First-principles data

- ordered W0.5Mo0.5S1.5Se0.5, two-dimensional (2D) nanosheet: TM (remark: doubtful) electron affinity χ 3.9 eV
- AlGeP (space group P3m1), (11-20) facet, 3.9 Å film: r²SCAN electron affinity χ 4.2 eV
- 14H-PbI2, two-dimensional (2D) nanosheet, 4 layers: HISS electron affinity χ 3.8 eV
- MgZn4Se4Te (space group Cm), (010) surface, 4.1 Å film: r²SCAN electron affinity χ 3.0 eV
- AgSbSe (space group Pnma), (010) facet, 4.3 Å film: MS-B86bl electron affinity χ 4.4 eV
- HgNaCsTe2 (space group I-4m2), (100) facet, 7.1 Å film: HSE06 electron affinity χ 3.3 eV
- RuMo2Te4 (space group P-1), (100) facet, 13.8 Å film: LAK electron affinity χ 4.3 eV
- Pd3Fr2Te4 (space group Fmmm), (110) facet, 6.0 Å film: PBEsol electron affinity χ 3.2 eV
- ReZnF6 (space group R-3), (11-20) facet, 5.2 Å film: HISS electron affinity χ 3.6 eV
- Te2As2S (space group R-3m), two-dimensional (2D) nanosheet, 2 layers: r²SCAN+rVV10 electron affinity χ 4.0 eV
- Ga3NPSb (space group P3m1), (11-20) facet, 7.5 Å film: r²SCAN electron affinity χ 4.3 eV
- ordered CdS0.4Te0.6 (space group Imm2), (100) facet, 8.8 Å film: PBEsol electron affinity χ 4.0 eV
- AlP3, (10-11) film, about 10 Å thick: LDA electron affinity χ 4.3 eV
- Mo2S3Se (space group Pmc21), sheet, 3 layers: rVV10 (remark: doubtful) electron affinity χ 5.3 eV
- MgCd2ZnO4 (space group C2/m), (010) surface, 6.3 Å film: PBEsol electron affinity χ 4.8 eV
- MgCu2SiSe4 (space group I-42m), (100) surface, 5.7 Å film: PBEsol (remark: doubtful: the cells may differ in a second way, such as a distortion that only some of them made, so their differences needn't come from the stated change) electron affinity χ 3.1 eV